1. wurtzite GaN alloyed with Y at 8.33% of the cation sites, (0001) epitaxial film, 0% biaxial strain, alloy modeled by one Ga44Y4N48 SQS: r²SCAN+rVV10 (remark: the same calculation in HSE06 missed its lab check) calculated electronic band gap (counting any defect levels) 2.35 eV